Within LDA, AlCo2Fe in Cmmm, orthorhombic (Cmmm ordering, 67% unlike pairs) (remark: doubtful: it includes the strain energy of another functional's geometry) is found to have a relative energy vs. the Cmmm ordering with 50% heteroatomic pairs of -17.08 meV atom⁻¹.